DFT results

HgSe3Si in P-1, No. 2 was studied in HSE06, where its calculated VBM–CBM gap equals 2.3 eV. BaGeO5Zr in C2/c, No. 15 was studied in HSE06, where its calculated VBM–CBM gap equals 5.3 eV.